Formula & Symmetry & Theory & Result & measured \\
\hline
Pt3Pb2Se2 & R-3m, rhombohedral & r²SCAN & crystal density 12.15 g/cm3; E_hull (compound itself excluded from the hull) 71 meV per atom; cohesive energy (E_coh) 4.32 eV per atom; total density of states (TDOS) at EF 0.23 per eV per atom & - \\
SrGa3Te4 & P-3m1, trigonal & r²SCAN+rVV10 & crystal density 4.91 g/cm3; cohesive energy (E_coh) 3.38 eV per atom & - \\
TiRuAs & P31m, trigonal & r²SCAN+rVV10 & crystal density 8.36 g/cm3; cohesive energy (E_coh) 5.68 eV per atom; total density of states (TDOS) at EF 0.749 per eV per atom & - \\
LiMgCr2O7 & P1, triclinic & r²SCAN+U & crystal density 3.12 g/cm3 & - \\
cobalt oxyfluoride (CoOF) & P212121, orthorhombic & r²SCAN+U & crystal density 5.31 g/cm3; E_hull (compound itself excluded from the hull) 196 meV per atom & - \\
Ti6Pt2B & P-62m, hexagonal & GGA-PBE & crystal density 8.19 g/cm3; E_hull (compound itself excluded from the hull) 181 meV per atom; cohesive energy (E_coh) 6.00 eV per atom; total density of states (TDOS) at EF 1.36 per eV per atom & - \\
Li3B2O4F & P21, monoclinic & r²SCAN & crystal density 2.22 g/cm3; E_hull (compound itself excluded from the hull) 26 meV per atom; cohesive energy (E_coh) 5.59 eV per atom & - \\
manganese(III) sulfate (Mn2(SO4)3) & Pbcn, orthorhombic & r²SCAN+U & crystal density 3.08 g/cm3 & Mn2(SO4)3 (hexagonal, R-3): density = 3.24 g/cm³ \\